When wurtzite-structure Al₀.₆₇Sc₀.₃₃N with 16.7% of its cation sites occupied by B (unstressed, disorder represented by a single Al₂₄Sc₁₆B₈N₄₈ quasirandom cell) is calculated with DFT-r2SCAN (remark: the same calculation in r2SCAN+rVV10 missed its lab check), the electronic dielectric constant in the basal plane is 5.28 and the ε_∞,∥ is 5.37. We ran DFT-r2SCAN on Y-doped wurtzite AlN with Y on 8.33% of cation sites, confined to alternate (0001) planes (fully relaxed Al₄₄Y₄N₄₈ supercell) (remark: the same calculation in r2SCAN+rVV10 missed its lab check) and found that its electronic dielectric constant in the basal plane is 4.46 and its ε_∞,∥ is 4.57. When wurtzite-structure GaN with 41.7% of its cation sites occupied by Sc ((0001) film, in-plane biaxial strain 0%, a single quasi-random Ga₂₈Sc₂₀N₄₈ configuration) is calculated with r2SCAN+rVV10 (remark: this method missed its lab check), the electronic dielectric constant in the basal plane is 5.82 and the ε_∞,∥ is 6.01. When magnesium- and tin-codoped wurtzite GaN, with 8.33% and 8.33% of cation sites occupied, respectively (unstressed, disorder represented by a single Ga₄₀Mg₄Sn₄N₄₈ quasirandom cell) is calculated with DFT (LDA) (remark: the same calculation in r2SCAN+rVV10 missed its lab check), the electronic dielectric constant in the basal plane is 5.89 and the ε_∞,∥ is 6.11.